According to r2SCAN+U, Tl2WF6 (space group P21/c) has a formation energy of -2.43 eV per atom.